Crystal & Space group & System & Method & Result \\
\hline
VBGe2 & P3m1 & (11-20) surface, 7.2 Å film & PBEsol & average nearest-neighbor distance 2.110 Å; distance between the top and bottom atomic planes of the slab 6.906 Å; closest atom–atom distance 1.781 Å \\
CsCl-type SmCd & Pm-3m & (110) surface, 5.4 Å film & PBEsol & average nearest-neighbor distance 3.190 Å; distance between the top and bottom atomic planes of the slab 2.759 Å; closest atom–atom distance 3.190 Å \\
Al1 P1 & - & (110)-oriented film, ≈10 Å thick, P → N substitution at the outermost P sites & PBEsol & average nearest-neighbor distance 2.111 Å; thickness t measured between outermost atomic centres 6.539 Å; distance from a substituent to the closest unsubstituted atom of the slab 1.871 Å \\
zinc-blende HfC & F-43m & (110) surface, 10.6 Å film & PBEsol & average nearest-neighbor distance 2.115 Å; distance between the top and bottom atomic planes of the slab 8.706 Å; closest atom–atom distance 2.082 Å \\
Bi1 Mn2 Sb1 (11$\bar{2}$0) surface & P$\bar{6}$m2 & 4.2 Å slab & PBE & average nearest-neighbor distance 2.674 Å; distance between the top and bottom atomic planes of the slab 2.973 Å; closest atom–atom distance 2.648 Å \\
β-Si$_3$N$_4$ (0001) surface & P6$_3$/m & 4.4 Å slab & PBE & average nearest-neighbor distance 1.675 Å; distance between the top and bottom atomic planes of the slab 3.605 Å; closest atom–atom distance 1.617 Å \\
Bi2ScIn3Sb2Te12 & - & sheet & PBE & average nearest-neighbor distance 2.963 Å; thickness t measured between outermost atomic centres 7.316 Å; a 8.657 Å; unit-cell edge length b 14.97 Å; average distance from In to its 6 nearest neighbors 3.064 Å; average distance from Sc to its 6 nearest neighbors 2.965 Å \\
GeSiO4 & I41md & (110) surface, 8.6 Å film & PBEsol & average nearest-neighbor distance 1.767 Å; distance between the top and bottom atomic planes of the slab 8.362 Å; closest atom–atom distance 1.703 Å \\
C2 Nb1 Ta1 (10$\bar{1}$0) surface & P$\bar{3}$m1 & 13.5 Å slab & PBEsol & average nearest-neighbor distance 2.208 Å; distance between the top and bottom atomic planes of the slab 12.01 Å; closest atom–atom distance 2.133 Å \\
F6 Rb2 Sn1 (10$\bar{1}$0) surface & P$\bar{3}$m1 & 10.7 Å slab & PBE & average nearest-neighbor distance 2.211 Å; distance between the top and bottom atomic planes of the slab 8.738 Å; closest atom–atom distance 1.992 Å \\
Ca1 Mn1 Si1 (100) surface & P4/nmm & 9.8 Å slab & PBE & average nearest-neighbor distance 2.551 Å; distance between the top and bottom atomic planes of the slab 8.266 Å; closest atom–atom distance 2.286 Å \\
face-centered cubic Li (001) surface & - & 4.3 Å slab & PBEsol & average nearest-neighbor distance 3.036 Å; distance between the top and bottom atomic planes of the slab 2.138 Å; closest atom–atom distance 3.036 Å \\